Calculated properties

1. tetragonal NiAg6 [I4/mmm]: DFT (r2SCAN) (remark: doubtful: the cells may differ in a second way, such as a distortion that only some of them made, so their differences needn't come from the stated change) average nearest-neighbor distance ⟨dNN⟩ 2.780 Å, a-axis length 2.883 Å, c-axis length 27.35 Å, average Ag-site bond length (14 nearest neighbors) 3.014 Å
2. cubic PtAg3 [Pm-3m], sheared by +2.4% between the [001] and [110] axes: DFT (r2SCAN) average nearest-neighbor distance ⟨dNN⟩ 2.843 Å, shortest Pt–X distance (X in the first shell) 2.843 Å, distance from Pt to its farthest first-shell neighbor 2.892 Å
3. orthorhombic SrRu2Ga5 [Immm], sheared by +3% between the [010] and [100] axes: DFT (r2SCAN) average nearest-neighbor distance ⟨dNN⟩ 2.558 Å, shortest Sr–X distance (X in the first shell) 3.293 Å, distance from Sr to its farthest first-shell neighbor 3.981 Å
4. hexagonal YNi4B [P6/mmm], +1% (0001) biaxial strain, out-of-plane dimension fixed: DFT (r2SCAN) average nearest-neighbor distance ⟨dNN⟩ 2.245 Å, shortest B–X distance (X in the first shell) 2.028 Å, distance from B to its farthest first-shell neighbor 2.028 Å
5. rhombohedral carbonyl sulfide [R3m], +2% (10-10) biaxial strain, out-of-plane dimension fixed: HSE06+D3 average nearest-neighbor distance ⟨dNN⟩ 1.290 Å, shortest S–X distance (X in the first shell) 1.548 Å, distance from S to its farthest first-shell neighbor 1.548 Å
6. orthorhombic TiSiC2 [Pmc2_1], lattice parameters set to HfSiC2 values: DFT (r2SCAN) average nearest-neighbor distance ⟨dNN⟩ 1.967 Å, average Ti-site bond length (4 nearest neighbors) 2.125 Å
7. rhombohedral Ti3Te4 [R-3m], lattice parameters set to Sn3Te4 values: rev-vdW-DF2 average nearest-neighbor distance ⟨dNN⟩ 2.867 Å, average Ti-site bond length (6 nearest neighbors) 2.908 Å
8. rhombohedral mercury selenide [R3m], lattice parameters set to CdSe values: DFT (r2SCAN) average nearest-neighbor distance ⟨dNN⟩ 2.657 Å, average Hg-site bond length (4 nearest neighbors) 2.658 Å
9. rhombohedral vanadium disulfide [R3m], lattice parameters set to TaS2 values: rev-vdW-DF2 average nearest-neighbor distance ⟨dNN⟩ 2.396 Å, average V-site bond length (6 nearest neighbors) 2.397 Å
10. monoclinic ZnIn2SnN4 [Pm], lattice parameters set to ZnGa2SnN4 values: DFT (r2SCAN) average nearest-neighbor distance ⟨dNN⟩ 1.966 Å, average In-site bond length (4 nearest neighbors) 2.044 Å
11. monoclinic CuSn2Bi [P2_1/m], lattice parameters set to AgSn2Bi values: DFT (PBEsol) average nearest-neighbor distance ⟨dNN⟩ 2.893 Å, average Cu-site bond length (9 nearest neighbors) 2.974 Å
12. triclinic tantala [P-1], lattice parameters set to V2O5 values: rVV10 average nearest-neighbor distance ⟨dNN⟩ 1.818 Å, average distance from the Ta site to its first coordination shell 1.882 Å